First-principles data

Task: estimate the r2SCAN result for InLa (space group Cmcm).
Answer: ε$_2$ at 3 eV excluding the intraband (Drude) term 11 and ε$_2$ at 5 eV excluding the intraband (Drude) term 7.6

Q: What does r2SCAN give for Hf3Zr3GaBi2 (space group P-62m)?
A: The ε$_2$ at 3 eV excluding the intraband (Drude) term is 14 and the ε$_2$ at 5 eV excluding the intraband (Drude) term is 8.7.

Q: What does r2SCAN give for Si$_3$Sr$_2$Zn$_6$ (space group P$\bar{6}$2m)?
A: The ε$_2$ at 3 eV excluding the intraband (Drude) term is 24 and the ε$_2$ at 5 eV excluding the intraband (Drude) term is 7.2.

Task: estimate the r2SCAN result for AgC$_2$GaNb$_4$ (space group P$\bar{6}$m2).
Answer: ε$_2$ at 0.5 eV excluding the intraband (Drude) term 60, ε$_2$ at 0.75 eV excluding the intraband (Drude) term 54, ε$_2$ at 1 eV excluding the intraband (Drude) term 44, ε$_2$ at 1.25 eV excluding the intraband (Drude) term 34, ε$_2$ at 1.5 eV excluding the intraband (Drude) term 24 and ε$_2$ at 2 eV excluding the intraband (Drude) term 16

Task: estimate the r2SCAN result for Ag$_5$Sr$_4$Zn$_2$ (space group P2/m).
Answer: ε$_2$ at 3 eV excluding the intraband (Drude) term 4.2 and ε$_2$ at 5 eV excluding the intraband (Drude) term 2.7

Task: estimate the r2SCAN+rVV10 result for As$_2$NaSn$_2$ (space group R$\bar{3}$m).
Answer: ε$_2$ at 3 eV excluding the intraband (Drude) term 15 and ε$_2$ at 5 eV excluding the intraband (Drude) term 8.9

Q: What does r2SCAN give for ordered Mg$_{0.8}$Zn$_{0.2}$ (space group I4/m)?
A: The ε$_2$ at 0.5 eV excluding the intraband (Drude) term is 133, the ε$_2$ at 0.75 eV excluding the intraband (Drude) term is 114, the ε$_2$ at 1 eV excluding the intraband (Drude) term is 64, the ε$_2$ at 1.25 eV excluding the intraband (Drude) term is 40, the ε$_2$ at 1.5 eV excluding the intraband (Drude) term is 21 and the ε$_2$ at 2 eV excluding the intraband (Drude) term is 10.

Q: What does r2SCAN give for Am$_2$O$_7$Ta$_2$ (space group Fd$\bar{3}$m)?
A: The ε$_2$ at 0.5 eV excluding the intraband (Drude) term is 11, the ε$_2$ at 0.75 eV excluding the intraband (Drude) term is 11, the ε$_2$ at 1 eV excluding the intraband (Drude) term is 9.4, the ε$_2$ at 1.25 eV excluding the intraband (Drude) term is 4.2, the ε$_2$ at 1.5 eV excluding the intraband (Drude) term is 3.1 and the ε$_2$ at 2 eV excluding the intraband (Drude) term is 0.84.

Q: What does r2SCAN give for NPtRhSr$_2$ (space group P4/mmm)?
A: The ε$_2$ at 3 eV excluding the intraband (Drude) term is 8.5 and the ε$_2$ at 5 eV excluding the intraband (Drude) term is 3.7.

Q: What does r2SCAN give for As$_2$CaPd$_2$Sc (space group P6$_3$/mmc)?
A: The ε$_2$ at 0.5 eV excluding the intraband (Drude) term is 18, the ε$_2$ at 0.75 eV excluding the intraband (Drude) term is 8.0, the ε$_2$ at 1 eV excluding the intraband (Drude) term is 7.6, the ε$_2$ at 1.25 eV excluding the intraband (Drude) term is 6.9, the ε$_2$ at 1.5 eV excluding the intraband (Drude) term is 8.4 and the ε$_2$ at 2 eV excluding the intraband (Drude) term is 9.8.

Q: What does r2SCAN give for Ca$_3$Hf$_2$P$_6$Sc (space group C2/m)?
A: The ε$_2$ at 0.5 eV excluding the intraband (Drude) term is 17, the ε$_2$ at 0.75 eV excluding the intraband (Drude) term is 9.0, the ε$_2$ at 1 eV excluding the intraband (Drude) term is 5.0, the ε$_2$ at 1.25 eV excluding the intraband (Drude) term is 9.8, the ε$_2$ at 1.5 eV excluding the intraband (Drude) term is 14 and the ε$_2$ at 2 eV excluding the intraband (Drude) term is 11.

Q: What does r2SCAN give for Al$_6$AuCa (space group P4/mmm)?
A: The ε$_2$ at 3 eV excluding the intraband (Drude) term is 26 and the ε$_2$ at 5 eV excluding the intraband (Drude) term is 4.1.

Q: What does r2SCAN give for InS$_4$Y$_6$ (space group Cmcm)?
A: The ε$_2$ at 0.5 eV excluding the intraband (Drude) term is 65, the ε$_2$ at 0.75 eV excluding the intraband (Drude) term is 39, the ε$_2$ at 1 eV excluding the intraband (Drude) term is 28, the ε$_2$ at 1.25 eV excluding the intraband (Drude) term is 23, the ε$_2$ at 1.5 eV excluding the intraband (Drude) term is 16 and the ε$_2$ at 2 eV excluding the intraband (Drude) term is 10.

Task: estimate the r2SCAN result for PdPt$_2$Zn$_3$ (space group P4/mmm).
Answer: ε$_2$ at 3 eV excluding the intraband (Drude) term 9.6 and ε$_2$ at 5 eV excluding the intraband (Drude) term 6.7

Q: What does r2SCAN give for ordered PtGe$_{0.75}$Si$_{0.25}$ (space group Pm)?
A: The ε$_2$ at 0.5 eV excluding the intraband (Drude) term is 38, the ε$_2$ at 0.75 eV excluding the intraband (Drude) term is 31, the ε$_2$ at 1 eV excluding the intraband (Drude) term is 22, the ε$_2$ at 1.25 eV excluding the intraband (Drude) term is 16, the ε$_2$ at 1.5 eV excluding the intraband (Drude) term is 16 and the ε$_2$ at 2 eV excluding the intraband (Drude) term is 17.

Task: estimate the r2SCAN result for Cu$_4$MgPd$_{15}$ (space group P4/mmm).
Answer: ε$_2$ at 0.5 eV excluding the intraband (Drude) term 83, ε$_2$ at 0.75 eV excluding the intraband (Drude) term 45, ε$_2$ at 1 eV excluding the intraband (Drude) term 33, ε$_2$ at 1.25 eV excluding the intraband (Drude) term 26, ε$_2$ at 1.5 eV excluding the intraband (Drude) term 23 and ε$_2$ at 2 eV excluding the intraband (Drude) term 17